{"formula": "ordered Ta0.6Nb0.4C", "sg": "#166", "case": "under biaxial strain of -1% in the (0001) plane", "xc": "DFT (PBEsol)", "strain along the (0001) plane normal [%]": 0.726}
{"formula": "TiY3O6", "sg": "#189", "case": "under biaxial strain of -1% in the (0001) plane", "xc": "r2SCAN meta-GGA", "strain along the (0001) plane normal [%]": 0.749}
{"formula": "WMoS2Se2", "sg": "P3m1", "case": "-1.5% biaxial strain in the (0001) plane", "xc": "PBE+D3(BJ)", "strain along the (0001) plane normal [%]": 0.544}
{"formula": "ordered K0.5Li0.5NbO3", "sg": "#146", "case": "under biaxial strain of -1% in the (0001) plane", "xc": "DFT (PBE)", "strain along the (0001) plane normal [%]": 0.762}
{"formula": "Al4As3Sb", "sg": "R3m", "case": "-1% biaxial strain in the (0001) plane", "xc": "DFT (PBE)", "strain along the (0001) plane normal [%]": 0.499}
{"formula": "GeSi2C2Sn", "sg": "P3m1", "case": "+1.2% biaxial strain in the (0001) plane", "xc": "DFT (PBEsol)", "strain along the (0001) plane normal [%]": -0.478}
{"formula": "Ta4CN", "sg": "P31m", "case": "-0.5% biaxial strain in the (0001) plane", "xc": "DFT (PBEsol)", "strain along the (0001) plane normal [%]": 0.386}
{"formula": "2H-silicon carbide", "sg": "#186", "case": "under biaxial strain of +1% in the (0001) plane", "xc": "DFT (PBE)", "strain along the (0001) plane normal [%]": -0.180}
{"formula": "Mn6Fe3GeSi2", "sg": "#164", "case": "under biaxial strain of -1.5% in the (0001) plane", "xc": "DFT (PBEsol)", "strain along the (0001) plane normal [%]": 0.892}
{"formula": "CoNi2Si6", "sg": "P-3m1", "case": "-1.5% biaxial strain in the (0001) plane", "xc": "DFT (PBE)", "strain along the (0001) plane normal [%]": 0.993}
{"formula": "GeSb2Te4", "sg": "R3m", "case": "-1.5% biaxial strain in the (0001) plane", "xc": "rev-vdW-DF2", "strain along the (0001) plane normal [%]": 1.779}
{"formula": "NbCrCSi", "sg": "#160", "case": "under biaxial strain of +2% in the (0001) plane", "xc": "DFT (PBEsol)", "strain along the (0001) plane normal [%]": -1.790}
{"formula": "Ga6PN5", "sg": "#157", "case": "under biaxial strain of +1.5% in the (0001) plane", "xc": "DFT (PBEsol)", "strain along the (0001) plane normal [%]": -0.714}
{"formula": "2H graphite (carbon)", "case": "under biaxial strain of +1% in the (0001) plane", "xc": "r2SCAN+rVV10", "strain along the (0001) plane normal [%]": 0.224}
{"formula": "GaAl2In3Cu6O12", "sg": "#162", "case": "under biaxial strain of -1% in the (0001) plane", "xc": "DFT (PBE)", "remark": "doubtful", "strain along the (0001) plane normal [%]": 0.487}
{"formula": "ordered Ge0.1Si0.9", "sg": "#160", "case": "under biaxial strain of -0.75% in the (0001) plane", "xc": "DFT (PBE)", "strain along the (0001) plane normal [%]": 0.299}
{"formula": "PtCo3GeSi3", "sg": "#146", "case": "under biaxial strain of +2.4% in the (0001) plane", "xc": "DFT (PBE)", "strain along the (0001) plane normal [%]": -1.867}
{"formula": "Sn3SeTe2", "sg": "P-3m1", "case": "+2.4% biaxial strain in the (0001) plane", "xc": "DFT (PBEsol)", "strain along the (0001) plane normal [%]": -2.639}
{"formula": "1T-platinum diselenide", "sg": "#164", "case": "under biaxial strain of -2% in the (0001) plane", "xc": "PBE+D3(BJ)", "strain along the (0001) plane normal [%]": 3.016}
{"formula": "MoNbS2Se2", "sg": "#187", "case": "under biaxial strain of +1.5% in the (0001) plane", "xc": "PBE+D3(BJ)", "strain along the (0001) plane normal [%]": -0.614}
{"formula": "ordered Ta0.5Nb0.5C", "sg": "#174", "case": "under biaxial strain of -1.2% in the (0001) plane", "xc": "DFT (PBEsol)", "strain along the (0001) plane normal [%]": 0.926}
{"formula": "TiZrHfN3", "sg": "#156", "case": "under biaxial strain of +2.4% in the (0001) plane", "xc": "r2SCAN meta-GGA", "strain along the (0001) plane normal [%]": -1.865}
{"formula": "MgZn3O4", "sg": "P3m1", "case": "+2% biaxial strain in the (0001) plane", "xc": "DFT (PBEsol)", "strain along the (0001) plane normal [%]": -2.256}
{"formula": "CrTiHfN3", "sg": "P3m1", "case": "-1% biaxial strain in the (0001) plane", "xc": "DFT (PBE)", "strain along the (0001) plane normal [%]": 0.875}